CH₃CH(CH₃)NC(CH₂)NCH(CH₃)CH₃ adsorbed on the Ni/Si termination of NiSi(111) | r²SCAN+rVV10//rev-vdW-DF2 (remark: the same calculation in rev-vdW-DF2 missed its lab check) | formation energy relative to CH₄(g), NH₃(g) and H₂(g) 6.02 eV
interstitial hydrogen in amorphous indium gallium zinc oxide (In:Ga:Zn = 2:1:2), averaged over sites, EF = CBM, ½H₂ reference | r2SCAN (remark: a learned potential made the glass; not checked against measurements; some of its traps are shallow in r2SCAN, and may ionise in a larger cell) | E_f (q = -1) 0.83 eV
CH2CHCH adsorbed on Mo(110) precovered with 9.1 O per nm², 1.75 nm² cell | optB88-vdW//rev-vdW-DF2 (remark: the same calculation in rev-vdW-DF2 missed its lab check on clean surfaces) | ΔEf [CH₄(g)/H₂(g) reference] 2.63 eV
CH₃C(O)₂CHC(CH₂)O/Ru(101̄1) adsorption system | optB88-vdW//rev-vdW-DF2 (remark: the same calculation in rev-vdW-DF2 missed its lab check) | formation energy relative to CH₄(g), H₂O(g) and H₂(g) 3.30 eV